| Crystal | Space group | System | Functional | Remark | Result |
|---|---|---|---|---|---|
| TlIn30TcO32 | P4mm | - | r²SCAN | - | density 6.03 g/cc; energy above the convex hull of competing phases 56 meV per atom; cohesive energy 4.17 eV per atom |
| AgMg3Pd(PO4)3 | C2/c | - | r²SCAN+rVV10 | - | calculated bandgap energy 1.44 eV |
| Y2Mg11Si | P4/nmm | - | r²SCAN | the magnetic order is undecided | maximum local magnetic moment 0.13 Bohr magnetons; μ_0M_s 0.02 T; abs(P(EF)) 7 % |
| Mg2Cu | Fddd | (013) surface | r²SCAN | - | surface energy σ 1.02 J m-2 |